r2SCAN on HSE06 geometries gives the Mnᵢ–Ga(Si) complex in diamond cubic elemental silicon (Fd3̄m) (charge +1, spin 5/2, about C3v symmetry, nucleus: Si with 4 Si at 2.35 to 2.36 Å, 4.48 Å from the atom with the most spin, mean of 6 alike) (remark: the isotropic part lacks core polarization) an isotropic ²⁹Si hyperfine coupling a of -1.56 MHz and an axial ²⁹Si hyperfine coupling b (A∥ = a + 2b) of -0.24 MHz.